Task: estimate the r2SCAN result for Cu₃Ga₂Y₂ (C2/m).
Answer: ΘD (elastic) 318.5 K

Q: What does HSE06 give for CdHg₂S₆Zn₃ (P1)?
A: The ΘD (elastic) is 251.4 K.

Task: estimate the PBEsol result for Cu₂Ge₃O₈ (C2/m) (remark: not the ground state).
Answer: ΘD (elastic) 537.6 K

Q: What does SG4 give for ordered Mo₀.₇₅W₀.₂₅ (Fm3̄m)?
A: The ΘD (elastic) is 434.9 K.

Task: estimate the PBEsol result for As₂SiSr (I4̄2d).
Answer: ΘD (elastic) 243.6 K

Q: What does PET-OMAD-S (machine-learned potential) give for ordered CsI₁.₅Br₀.₅ (Cm)?
A: The ΘD (elastic) is 72.75 K.

Q: What does SevenNet-l3i5 (machine-learned potential) give for BaCd₃Pb₂Sr₂Te₈ (C2/m)?
A: The ΘD (elastic) is 136.3 K.

Q: What does r2SCAN give for BiTe₃Y₄ (Cmmm)?
A: The ΘD (elastic) is 229.8 K.